Computed values

Compound & Case & Theory & Remark & Result \\
\hline
diffusion of the pair of substitutional Ge and a vacancy on Ni sites along the Σ3 (111)[1-10] symmetric tilt grain boundary in CsCl-type NiAl & - & DFT-PBEsol & not checked against measurements; a path might leave an antisite behind; a lower path may exist & E_m along [1-10] 2.38 eV; E_m along [11-2] 2.38 eV; lowest activation energy for migration along the boundary minus that in the bulk -0.34 eV; migration barrier in the easiest direction minus the bulk's, plus the segregation energy -1.68 eV \\
GaN & (Mn_Ga–In_Ga) defect complex, charge 0, spin 2, about Cs symmetry, nucleus: Mn with 4 N at 1.92 to 2.03 Å, part of the defect and with the most spin & hybrid DFT (HSE06) & transition-metal guests' couplings missed their lab check; the orbital term is left out, and may be large & ⁵⁵Mn isotropic hyperfine coupling constant -97.4 MHz; ⁵⁵Mn anisotropic hyperfine coupling b (A∥ = a + 2b) 21.2 MHz \\
V_As–H complex near the pseudomorphic In0.5Ga0.5As/InP(001) interface & d_int = 0.8 Å (in In0.5Ga0.5As, from interface #1) & DFT (r2SCAN) & one site in one model; one charge is only metastable; the same calculation in HSE06 missed its lab check & (+1/0) charge transition level above the VBM of In0.5Ga0.5As -0.37 eV; (0/-1) charge transition level above the VBM of In0.5Ga0.5As 0.58 eV; (-1/-2) charge transition level above the VBM of In0.5Ga0.5As 0.78 eV \\
H interstitial inside the layer of free-standing monolayer 1T-PtS2 & - & hybrid DFT (HSE06) & the same atoms are lower as another defect; a hybrid suits the metal reservoir poorly; not checked against measurements & E_form (neutral, from H2 gas) 3.22 eV \\
interstitial H in amorphous Sn-Zn-O with an Sn/Zn atomic ratio of 2/1 & q = -1, hydroxyl site: O coordinated by Sn (2.09 Å), Sn (2.19 Å), next O 1.79 Å away from H & DFT (r2SCAN) & a learned potential made the glass; this method's wavenumbers just missed their lab check & ω(O-H), harmonic stretch 3292 cm-1; O–H bond distance 0.988 Å; Bader charge on H 0.64 e \\
pristine monoclinic ZrO2(-111) & N atom (bonded to 2 C and Si, and to Zr of the surface) of intact adsorbed SiH2(NEt2)2, adsorbed at a surface density of 0.75 × 10¹⁴ per cm² & PBEsol ΔSCF on r²SCAN+rVV10 geometries & not checked against measurements & N 1s core-level shift (CLS) vs. N bonded to 2 C and Si in gas-phase BDEAS -0.01 eV \\
polar orthorhombic (Pca21) HfO2 with Ba on 6.25% of the cation sites and compensating vacancies on 3.12% of the O sites & (111) film at +2% biaxial strain, one quasi-random Hf30Ba2O62 cell, uniform polarization reversal with oxygen crossing the cation planes, through Pbcm & DFT (LDA) & the same calculation in r2SCAN+rVV10 missed its lab check; real films switch at far lower fields & ideal coercive field from the steepest point of the switching energy profile, forward 17.0 MV/cm; intrinsic switching field from the maximum slope of the energy path, backward 17.4 MV/cm \\
transfer of one hydrogen atom from Co(CH2CHCH2)(CO)3* to the surface, leaving Co(CH2CHCH)(CO)3*, on CoSi(100) (Co/Si-terminated, 3.8 preadsorbed CO/nm²) & 1.56 nm² of surface per periodic cell & RPBE//rev-vdW-DF2 & the clean surface was searched harder than the layer; the clean surface's value is doubtful; the clean surface's cell may differ in width; it binds differently on the clean surface & change in apparent activation energy relative to the clean surface, both measured from the gas phase 1.14 eV \\